DFT results

crystal, system, functional, remark, result
amorphous oxide with a metal composition of In:Ga:Zn = 4:2:3, "O atom (bonded to 3 In and 1 Ga; to 3 In without the defect; 2.74 Å from the defect) at an O vacancy holding one H (charge -1; as H on metal; the missing O was bonded to 2 In and 1 Ga; nearest metals In at 1.9 Å, In at 2.1 Å, Ga at 2.9 Å, In at 3.1 Å and Ga at 3.2 Å)", HSE06 on r2SCAN geometries, "such values missed their lab check; a learned potential made the glass; it may ionize in a larger cell; metals trap two of the electrons, and in HSE06 such forms are almost never as stable as charge +1; includes a lasting rearrangement of the glass; the sign means little, as η is near 1", ¹⁷O quadrupole coupling constant (C_Q) -1.60 MHz
low-density non-crystalline InGaZnO4 (mass density 5.24 g/cm³), "O atom (bonded to 1 In, 1 Ga and 1 Zn; to 2 In, 1 Ga and 1 Zn without the defect; 3.16 Å from the defect) at interstitial H (charge -1; as H on metal; nearest metals Ga at 1.6 Å, In at 2.0 Å, Ga at 2.9 Å, Ga at 3.1 Å and Ga at 3.1 Å)", LAK on r2SCAN geometries, such values missed their lab check; a learned potential made the glass; usually not the lowest form at this charge, ¹⁷O quadrupole coupling constant (C_Q) 3.07 MHz
amorphous ternary oxide containing gallium and zinc in a mole ratio of 2 to 1, "O atom (bonded to 3 Ga at 1.84 to 1.92 Å), quenched sample no. 1, free of defects", DFT-r2SCAN, such values missed their lab check; a learned potential made the glass, ¹⁷O quadrupole coupling constant (C_Q) 5.97 MHz; η (EFG) 0.30
amorphous oxide with a metal composition of In:Ga:Zn = 2:1:1, "O atom (bonded to 3 In and 1 Zn; 2.90 Å from the defect) at interstitial H (charge -1; as H on metal; nearest metals Zn at 1.6 Å, In at 1.8 Å, In at 3.2 Å, In at 3.4 Å and Ga at 3.5 Å)", LAK on r2SCAN geometries, such values missed their lab check; a learned potential made the glass; usually not the lowest form at this charge; includes a lasting rearrangement of the glass, ¹⁷O quadrupole coupling constant (C_Q) -1.99 MHz
amorphous In-Ga-Zn oxide (In:Ga:Zn = 3:1:2), "O atom (bonded to 2 In and 2 Zn at 1.94 to 2.10 Å), defect-free, quenched sample 1", r2SCAN with semicore states, "such values missed their lab check; a learned potential made the glass; the sign means little, as η is near 1", ¹⁷O quadrupole coupling constant (C_Q) -2.22 MHz
amorphous oxide with a metal composition of In:Ga:Zn = 1:4:1, "O atom (bonded to 4 Ga; 3.94 Å from the defect) at an O vacancy holding one H (charge -1; as H on metal; the missing O was bonded to 3 Ga; nearest metals Ga at 1.5 Å, Ga at 1.6 Å, Ga at 2.1 Å, Ga at 2.7 Å and Ga at 3.4 Å)", HSE06 on r2SCAN geometries, "such values missed their lab check; a learned potential made the glass; metals trap two of the electrons, and in HSE06 such forms are almost never as stable as charge +1", ¹⁷O quadrupole coupling constant (C_Q) 4.45 MHz
amorphous oxide with a metal composition of In:Ga:Zn = 2:1:3, "O atom (bonded to 3 In and 1 Zn; 2.89 Å from the defect) at an O vacancy (charge +2; the missing O was bonded to 1 In, 1 Ga and 2 Zn; nearest metals Zn at 1.8 Å, In at 2.1 Å, Zn at 2.5 Å, Ga at 2.7 Å and Zn at 3.1 Å)", LAK on r2SCAN geometries, such values missed their lab check; a learned potential made the glass; includes a lasting rearrangement of the glass, ¹⁷O quadrupole coupling constant (C_Q) -2.13 MHz
amorphous In2O3, "O atom (bonded to 3 In; 3.24 Å from the defect) at an O vacancy holding two H (charge 0; as two H on metals; the missing O was bonded to 4 In; nearest metals In at 2.0 Å, In at 2.1 Å, In at 2.9 Å, In at 3.2 Å and In at 3.6 Å)", DFT-r2SCAN, such values missed their lab check; a learned potential made the glass; the structure isn't a minimum in HSE06, ¹⁷O quadrupole coupling constant (C_Q) 5.71 MHz; η (EFG) 0.57
amorphous oxide with a metal composition of In:Ga:Zn = 1:1:2, "O atom (neighbours Ga at 1.88 Å (which has 4 O), Zn at 1.96 Å (3 O), Zn at 2.06 Å (4 O), Zn at 2.17 Å (4 O); 2.98 Å from the defect) at an O vacancy holding one H (charge -1; as H on metal; the missing O was bonded to 1 In, 1 Ga and 2 Zn; nearest metals Zn at 2.0 Å, Ga at 2.0 Å, In at 2.1 Å, Zn at 2.3 Å and Zn at 3.4 Å)", LAK on r2SCAN geometries, "such values missed their lab check; a learned potential made the glass; it may ionize in a larger cell; metals trap two of the electrons, and in HSE06 such forms are almost never as stable as charge +1", ¹⁷O quadrupole coupling constant (C_Q) 2.42 MHz; η (EFG) 0.46
amorphous ternary oxide containing indium and gallium in a mole ratio of 3 to 1, "O atom (bonded to 2 In and 1 Ga at 1.83 to 2.17 Å) (the higher in coupling of 2 such), quenched sample no. 2, free of defects", HSE06 on r2SCAN geometries, such values missed their lab check; a learned potential made the glass, ¹⁷O quadrupole coupling constant (C_Q) 5.80 MHz
amorphous ternary oxide containing indium and zinc in a mole ratio of 1 to 5, "O atom (bonded to 1 In and 3 Zn; 2.86 Å from the defect) at an O vacancy holding one H (charge +1; as H on metal; the missing O was bonded to 4 Zn; nearest metals Zn at 1.8 Å, Zn at 1.8 Å, Zn at 2.4 Å, Zn at 2.9 Å and Zn at 3.1 Å)", DFT-r2SCAN, such values missed their lab check; a learned potential made the glass, ¹⁷O quadrupole coupling constant (C_Q) 2.37 MHz; η (EFG) 0.43
amorphous oxide with a metal composition of In:Ga:Zn = 10:1:1, "O atom (bonded to 3 In and 1 Zn; 3.89 Å from the defect) at interstitial H (charge +1; as a hydroxyl; nearest metals Zn at 2.2 Å, In at 2.5 Å, In at 2.6 Å, In at 2.7 Å and In at 2.9 Å)", HSE06 on r2SCAN geometries, such values missed their lab check; a learned potential made the glass, ¹⁷O quadrupole coupling constant (C_Q) 3.09 MHz
amorphous oxide with a metal composition of In:Ga:Zn = 5:1:3, "O atom (bonded to 1 In, 1 Ga and 2 Zn; to 1 Ga and 2 Zn without the defect; 2.37 Å from the defect) at an O vacancy holding two H (charge 0; as two H on metals; the missing O was bonded to 3 In and 1 Ga; nearest metals Ga at 1.9 Å, In at 2.3 Å, In at 2.3 Å, In at 2.4 Å and In at 3.5 Å)", DFT-r2SCAN, such values missed their lab check; a learned potential made the glass, ¹⁷O quadrupole coupling constant (C_Q) -3.02 MHz; η (EFG) 0.42
amorphous oxide with a metal composition of In:Ga:Zn = 2:2:1, "O atom (bonded to 1 In, 2 Ga and 1 Zn at 1.85 to 2.35 Å), quenched sample no. 1, free of defects", r2SCAN with semicore states, such values missed their lab check; a learned potential made the glass, ¹⁷O quadrupole coupling constant (C_Q) 2.42 MHz
amorphous oxide with a metal composition of In:Ga:Zn = 1:3:2, "O atom (bonded to 1 In, 1 Ga and 1 Zn at 1.83 to 2.08 Å), quenched sample no. 4, free of defects", DFT-r2SCAN, such values missed their lab check; a learned potential made the glass, ¹⁷O quadrupole coupling constant (C_Q) 4.35 MHz; η (EFG) 0.82
Ga2O3 in the amorphous phase, "O atom (bonded to 3 Ga; 3.95 Å from the defect) at interstitial H (charge -1; as H on metal; nearest metals Ga at 1.5 Å, Ga at 1.9 Å, Ga at 2.9 Å, Ga at 3.2 Å and Ga at 3.3 Å)", HSE06 on r2SCAN geometries, such values missed their lab check; a learned potential made the glass; usually not the lowest form at this charge, ¹⁷O quadrupole coupling constant (C_Q) 6.04 MHz